Simulation summary

the gas-phase dissociation In(O2CH)3⁺ (rearranged) → In(O2CH)2⁺ + O2CH; ωB97M-V//ωB97X-D3(BJ) (remark: not checked against measurements); 0 K dissociation energy: 1.36 eV
V_O near the a-Al₂O₃/a-SiO₂ interface, 1.2 Å into the amorphous Al2O3 from interface 1, total charge 0, reaction: the O vacancy + H2 → 2 H on its cations; r2SCAN+rVV10 (remark: one path at one site in one model; not checked against measurements); energy change from the isolated neutral site and gaseous H₂ to the initial state: 1.17 eV; TS energy referenced to the separated reactants, neutral site and gas-phase H₂: 1.42 eV; final-state energy relative to the isolated neutral site and gas-phase H₂: -1.27 eV
triclinic Pd₂BiO₄ (space group P-1), r2SCAN structure, axes a < b < c; r2SCAN + SOC + Boltzmann transport with a constant mean free path (remark: not checked against measurements; it has a gap, or nearly one, in some functional, so may be no metal); transverse orbital magnetoresistance ratio averaged over three axes for field times mean free path of 100 T nm: 1.5 %; transverse orbital magnetoresistance ratio averaged over three axes for field times mean free path of 1000 T nm: 51 %; relative resistivity change from orbital motion in a longitudinal magnetic field, averaged over three axes at Bℓ = 100 T nm: 0.76 %; relative resistivity change from orbital motion in a longitudinal magnetic field, averaged over three axes at Bℓ = 1000 T nm: 22 %
reaction ClO(g) → O(g) + Cl(g); CCSD(T)//ωB97X-D3(BJ) (remark: not checked against measurements); dissociation energy at 0 K: 2.61 eV